Simulation summary

LaPt2Al in R-3m
functional: PBE
net spin moment: 0.00 μB/atom

MgCd2TeS2 in I-4m2
functional: r2SCAN
mean atomic volume: 27.3 Å3/atom

Th2AsN2 in P-3m1
functional: r2SCAN
enthalpy of formation: -1.69 eV atom⁻¹

Cr2BPS6 in P21/m
functional: PBE
enthalpy of formation: -0.60 eV atom⁻¹

CrTaO4 in Cmmm
functional: r2SCAN+U
calculated density: 7.57 g/cm3
ΔE vs. competing phases: 24 meV per atom

CsScS2 in C2/c
functional: HSE06
theoretical minimum direct energy gap: 3.79 eV
calculated density: 2.69 g/cm3

GeIr2Se4 in C2/m
functional: r2SCAN
mean atomic volume: 21.8 Å3/atom

CsTl2TaS4 in P-42c
functional: r2SCAN
enthalpy of formation: -1.03 eV atom⁻¹